Calculated properties

fct CoPt, -2.25% biaxial strain in (001), no Poisson relaxation by r²SCAN (remark: doubtful) => elastic strain energy 25.52 meV atom⁻¹
Be3CdHg3S7 in R3m, -0.5% uniaxial strain along [0001] by SevenNet-0 (machine-learned potential) => elastic strain energy 0.154 meV atom⁻¹, uniaxial stress (tension positive) -0.473 GPa
GdPd2Si2 in I4/mmm, -3% uniaxial strain along [001] by CHGNet 0.3.0 (machine-learned potential) => elastic strain energy 2.316 meV atom⁻¹, uniaxial stress (tension positive) -1.504 GPa
monoclinic Al₂InGa₅As₇Sb in Pm, #6, uniaxial strain ε = +0.5% along [001] by r²SCAN => elastic strain energy 0.202 meV atom⁻¹, uniaxial stress (tension positive) 0.583 GPa
Nb6MnMg in Pm-3, -0.8% uniaxial strain along [111] by r²SCAN => elastic strain energy 0.242 meV atom⁻¹, uniaxial stress (tension positive) -0.594 GPa
orthorhombic Sc₃SiS₂ in Immm, #71, biaxially strained by +0.5% in the (001) plane by PET-OMat-S (machine-learned potential) => elastic strain energy 0.530 meV atom⁻¹, mean biaxial stress (tension positive) 0.894 GPa
monoclinic CuHg₂InS₄ in Cm, #8, biaxially strained by -3.6% in the (100) plane by PET-OMat-S+D3(BJ) (machine-learned potential) => elastic strain energy 18.28 meV atom⁻¹, mean biaxial stress (tension positive) -3.554 GPa
cubic Ti₆ZnGa in Pm3̄, #200, biaxially strained by +4.5% in the (001) plane by PET-OMat-S (machine-learned potential) => elastic strain energy 45.99 meV atom⁻¹, mean biaxial stress (tension positive) 8.796 GPa
HfTi3O8 in Immm, +1.6% uniaxial strain along [100] by PET-MAD-S 1.6 (machine-learned potential) => elastic strain energy 3.164 meV atom⁻¹, uniaxial stress (tension positive) 5.784 GPa
LaRu2FeO6 in R3, +2.4% biaxial strain in the (0001) plane, other dimensions held by SevenNet-l3i5 (machine-learned potential) => elastic strain energy 16.54 meV atom⁻¹, mean biaxial stress (tension positive) 8.798 GPa
monoclinic AcLaTl₂Te₃Se in C2/m, #12, biaxially strained by -0.5% in the (001) plane by PET-OMat-S (machine-learned potential) => elastic strain energy 0.255 meV atom⁻¹, mean biaxial stress (tension positive) -0.222 GPa
tetragonal Si₃Ge₇ in I4̄m2, #119, uniaxial strain ε = +2.4% along [100] by r²SCAN => elastic strain energy 5.455 meV atom⁻¹, uniaxial stress (tension positive) 3.409 GPa
orthorhombic ditantalum pentoxide in Pmmn, #59, +1% uniaxial deformation along [100], cell otherwise fixed by PBEsol => elastic strain energy 1.398 meV atom⁻¹, uniaxial stress (tension positive) 3.660 GPa
MoS2 in P-6m2, +3% biaxial strain in the (0001) plane by rev-vdW-DF2 => elastic strain energy 25.82 meV atom⁻¹, mean biaxial stress (tension positive) 7.137 GPa
SnGeSSe3 in P21/m, +3% biaxial strain in the (100) plane by rev-vdW-DF2 (remark: doubtful: it relaxed to a cell whose proportions differ from the given one's by over 8%) => elastic strain energy 14.33 meV atom⁻¹, mean biaxial stress (tension positive) 2.846 GPa
tetragonal HfPd₂In in P4/mmm, #123, uniaxial strain ε = +1.5% along [100] by PET-OMat-S (machine-learned potential) => elastic strain energy 0.853 meV atom⁻¹, uniaxial stress (tension positive) 0.947 GPa
tetragonal C₄H₈I₄Sn in P4̄2₁c, #114, biaxially strained by +1.5% in the (110) plane by MACE-MPA-0+D3(BJ) (machine-learned potential) (remark: doubtful: it relaxed to a cell whose proportions differ from the given one's by over 8%) => elastic strain energy 0.465 meV atom⁻¹, mean biaxial stress (tension positive) 0.257 GPa
hexagonal CrIr₃ in P6₃/mmc, #194, uniaxial strain ε = +0.75% along [0001] by SevenNet-l3i5 (machine-learned potential) => elastic strain energy 0.903 meV atom⁻¹, uniaxial stress (tension positive) 2.806 GPa
orthorhombic ZrNb₂Ti₃Ge₂Si in Amm2, #38, biaxially strained by +2.4% in the (010) plane by PET-OMat-S (machine-learned potential) => elastic strain energy 14.87 meV atom⁻¹, mean biaxial stress (tension positive) 5.568 GPa
caesium silver bismuth chloride double perovskite, biaxially strained by -2.25% in the (001) plane by vdW-DF-C09 => elastic strain energy 7.060 meV atom⁻¹, mean biaxial stress (tension positive) -1.758 GPa
FeRh3Al2 in P4/mmm, -0.8% biaxial strain in the (001) plane by PBEsol => elastic strain energy 1.538 meV atom⁻¹, mean biaxial stress (tension positive) -2.321 GPa
orthorhombic Ti₅Nb in Amm2, #38, uniaxial strain ε = -1% along [001] by SevenNet-0 (machine-learned potential) (remark: doubtful) => elastic strain energy 0.153 meV atom⁻¹, uniaxial stress (tension positive) -0.283 GPa
hexagonal Hg₃S₂Se in P6₃mc, #186, biaxially strained by +1% in the (0001) plane by MS0 => elastic strain energy 1.423 meV atom⁻¹, mean biaxial stress (tension positive) 0.891 GPa
monoclinic TiSeS₄ in P2/m, #10, -3.6% biaxial strain in (100), no Poisson relaxation by PET-OMAD-S+D3(BJ) (machine-learned potential) (remark: doubtful: it relaxed to a cell whose proportions differ from the given one's by over 8%) => elastic strain energy 28.65 meV atom⁻¹, mean biaxial stress (tension positive) -7.551 GPa